## CaWO4 (P2/c)
r²SCAN+U results
energy of formation: -2.79 eV per atom
experiment: CaWO4 (I41/a): formation enthalpy = -392.5 kcal/mol (298 K)

## tetragonal Ni3Mg4O8 (I4/mmm)
r²SCAN+U+rVV10 results
energy of formation: -2.15 eV per atom